{"formula": "monoclinic NaSr2SbS4", "sg": "Cm", "case": "wavelength: 580, thickness: 500, diameter: 5, bias: 0, gap: HSE06, bands: semilocal", "xc": "a photodiode's simulation (drift-diffusion, with HSE06's gap and AMSET on r2SCAN's bands)", "photodetector bandwidth [GHz]": 11.97, "quantum efficiency at a wavelength of 580 nm [%]": 50, "η × f_3dB [GHz]": 6.03, "photodiode saturation current density [A/cm²]": 3726.4}